Calculated properties

When a neutral gallium monovacancy in CeGa2 (space group P6/mmm, hexagonal) (supercell of 24 atoms) is calculated with DFT-r2SCAN (remark: doubtful: the cell isn't fully relaxed), the DOS within ~0.4 eV of EF is 0.951 states/eV per atom, the spin polarization ratio near the Fermi energy is 39.17 %, the total spin moment per cell is 8.969 μ_B and the largest atomic spin magnetic moment is 0.979 μ_B. When Zr3V2Ag (space group P4/mmm, tetragonal) is calculated with DFT (LDA), the DOS within ~0.4 eV of EF is 1.377 states/eV per atom. We ran DFT-PBEsol on a substitutional rhenium impurity at the niobium site in Nb3S4 (space group P6_3/m, hexagonal) (1 out of 12) and found that its DOS within ~0.4 eV of EF is 0.327 states/eV per atom. When a substitutional silver impurity at the nickel site in L10 NiPt (space group P4/mmm, tetragonal) (1 out of 16) is calculated with r2SCAN+rVV10, the DOS within ~0.4 eV of EF is 1.002 states/eV per atom, the spin polarization ratio near the Fermi energy is -59.31 %, the total spin moment per cell is 19.94 μ_B and the largest atomic spin magnetic moment is 1.030 μ_B. When Ag substituting for Zn (9-fold site) in Pt2Zn3Sn2 (space group P63/mmc) (1 in 18) is calculated with DFT-HSE06, the DOS within ~0.4 eV of EF is 0.241 states/eV per atom. We ran DFT-r2SCAN on a neutral Ru vacancy in RuCuCo2Al4 (space group I4/mmm) (32-atom cell) and found that its DOS within ~0.4 eV of EF is 0.370 states/eV per atom. We ran DFT-r2SCAN on PtRh4 (space group I4/m, tetragonal) and found that its DOS within ~0.4 eV of EF is 1.425 states/eV per atom. We ran rev-vdW-DF2 on MgScRhPt (space group F-43m, cubic) (remark: doubtful) and found that its DOS within ~0.4 eV of EF is 0.399 states/eV per atom. When a neutral selenium monovacancy (site 4 of 7) in NbW3Se7Te (space group P3m1, trigonal) (supercell of 48 atoms) is calculated with GFN1-xTB (tight binding), the DOS within ~0.4 eV of EF is 0.374 states/eV per atom. When Cd substituting for W in WV2O6 (space group P42/mnm) (1 in 4) is calculated with AM05, the DOS within ~0.4 eV of EF is 0.507 states/eV per atom, the spin polarization ratio near the Fermi energy is 60.31 %, the total spin moment per cell is 11.53 μ_B and the largest atomic spin magnetic moment is 1.396 μ_B. We ran OFR2 on Ta substituting for Nb in TiNb2Sn (space group P42/mmc) (1 in 16) and found that its DOS within ~0.4 eV of EF is 1.224 states/eV per atom. We ran DFT-PBEsol on a neutral zirconium monovacancy in ZrPd2Si2 (space group Cmc2_1, orthorhombic) (supercell of 30 atoms) and found that its DOS within ~0.4 eV of EF is 0.428 states/eV per atom. When 1T-hafnium(IV) telluride (space group P-3m1, trigonal) is calculated with DFT (LDA) (remark: doubtful), the DOS within ~0.4 eV of EF is 0.264 states/eV per atom. When a substitutional hafnium impurity at the titanium site in TiW7 (space group P4/mmm, tetragonal) (1 out of 4) is calculated with optB88-vdW, the DOS within ~0.4 eV of EF is 0.436 states/eV per atom. We ran r2SCAN+SOC on a neutral tin monovacancy in YRh2Sn (space group P6_3/mmc, hexagonal) (supercell of 32 atoms) and found that its DOS within ~0.4 eV of EF is 0.709 states/eV per atom. We ran DFT-HSE06 on Sr3CaFe4O12 (space group P4/mmm) and found that its DOS within ~0.4 eV of EF is 0.086 states/eV per atom, its spin polarization ratio near the Fermi energy is 99.34 % and its largest atomic spin magnetic moment is 3.605 μ_B. We ran DFT-PBEsol on Ir3Co4 (space group Imm2) (remark: not the ground state) and found that its DOS within ~0.4 eV of EF is 1.323 states/eV per atom, its spin polarization ratio near the Fermi energy is -13.29 % and its largest atomic spin magnetic moment is 1.575 μ_B. When a neutral lanthanum monovacancy in LaY2AlC (space group P4/mmm, tetragonal) (supercell of 40 atoms) is calculated with DFT-HSE06, the DOS within ~0.4 eV of EF is 0.511 states/eV per atom. When YRu2BP (space group Cmcm, orthorhombic) is calculated with DFT (LDA), the DOS within ~0.4 eV of EF is 0.548 states/eV per atom. When Ta2Al (space group I4_1/amd, tetragonal) is calculated with v2-sregTM, the DOS within ~0.4 eV of EF is 0.521 states/eV per atom. When a substitutional cobalt impurity at the silicon site in CrB-type zirconium monosilicide (1 out of 12) is calculated with DFT-PBEsol, the DOS within ~0.4 eV of EF is 0.475 states/eV per atom. When L12 Pt3Sn (space group Pm-3m) is calculated with DFT (LDA), the DOS within ~0.4 eV of EF is 0.325 states/eV per atom. When Mn2CoSn (space group F-43m, cubic) is calculated with DFT (LDA), the DOS within ~0.4 eV of EF is 1.252 states/eV per atom, the spin polarization ratio near the Fermi energy is -28.44 % and the largest atomic spin magnetic moment is 3.001 μ_B. We ran DFT-r2SCAN on a substitutional rubidium impurity at the barium site in cubic perovskite BaNbO3 (1 out of 8) and found that its DOS within ~0.4 eV of EF is 0.266 states/eV per atom. When a neutral carbon interstitial defect in Zr2N (space group P-3m1, trigonal) (supercell of 27 atoms) is calculated with r2SCAN+SOC, the DOS within ~0.4 eV of EF is 0.595 states/eV per atom. We ran DFT-r2SCAN on HfZrIr4Zn2 (space group I-4m2, tetragonal) and found that its DOS within ~0.4 eV of EF is 0.298 states/eV per atom. When a neutral Pb vacancy in Y5NiPb3 (space group P63/mcm) (36-atom cell) is calculated with DFT-HSE06, the DOS within ~0.4 eV of EF is 0.574 states/eV per atom. When Pd2SnSe3 (space group P-3, trigonal) is calculated with DFT-HSE06, the DOS within ~0.4 eV of EF is 0.437 states/eV per atom. We ran TM on Zr3Ti3GaBi2 (space group P-62m, hexagonal) and found that its DOS within ~0.4 eV of EF is 0.546 states/eV per atom. We ran DFT-PBEsol on La8AgSn2 (space group C2/m, monoclinic) and found that its DOS within ~0.4 eV of EF is 1.221 states/eV per atom, its isotropic shear modulus μ (Hill approximation) is 10.97 GPa, its E_VRH is 29.99 GPa, its ν_VRH is 0.366, its polycrystalline longitudinal elastic wave velocity vl is 2.716 km/s and its transverse elastic wave velocity in the polycrystal is 1.248 km/s. We ran r2SCAN+rVV10 on NbWS3Se (space group P3m1) and found that its DOS within ~0.4 eV of EF is 0.369 states/eV per atom. We ran r2SCAN+D4 on Ba5Ag3 (space group Fmmm, orthorhombic) and found that its DOS within ~0.4 eV of EF is 0.979 states/eV per atom.